Compound; Space group; Method; Volume [Å³/atom]
SnBe₂Ba₂O₆; R3̄m; DFT-r2SCAN; 13